Compound  Space group  Method  Lightness (L*)  Color coordinate a*  Color parameter b*  CIELAB chroma C*
ZnYLa2O  P4/mmm  DFT-r2SCAN  83  -2  3  4
SrGa2Al6  P4/mmm  DFT-r2SCAN  89  -1  -2  2
Ca3Ru2Ge7  Cmmm  DFT-r2SCAN  75  3  0.00  3
RhY2  Pnma  DFT-r2SCAN  75  -1  -2  3
AgCoTe4  C2/m  r²SCAN+rVV10  82  -2  4  5
AuNdGe  P6_3mc  DFT-r2SCAN  78  3  11  12
GaAu8Si2  C2/m  DFT-r2SCAN  88  0.00  8  8
Hf2Pd  I4/mmm  DFT-r2SCAN  80  3  3  5
InCuCa  Pnma  DFT-r2SCAN  83  0.00  1  1
Al2PdCr  P4/mmm  DFT-r2SCAN  73  1  -2  2
AgZr6Sb2  P-62m  DFT-r2SCAN  78  -2  5  5
LaMnO3  P63/mmc  r²SCAN+U  45  -1  -2  2
SnNi2Sc2  P4/mbm  DFT-r2SCAN  78  2  0.00  2
Tl5Th3  Cmcm  DFT-r2SCAN  81  -1  4  4
Cu2Pd5La4  P2/m  DFT-r2SCAN  72  2  1  2
Ga3Zn4CuCa2  P-4m2  DFT-r2SCAN  81  0.00  5  5